Computed values

Ti5In2Sn (space group No. 139) by r²SCAN → color coordinate difference a* − b* -3.6